Simulation summary

compound; system; theory; remark; isotropic aggregate bulk modulus, (KV + KR)/2 [GPa]; G_VRH [GPa]
cation-codoped polar orthorhombic Hf0.5Zr0.5O2 containing La (3.12% of cation sites) and P (3.12% of cation sites); relaxed lattice parameters and positions (zero stress), one Hf15Zr15LaPO64 SQS, no configurational averaging; GGA-PBEsol; not checked against measurements; 196; 94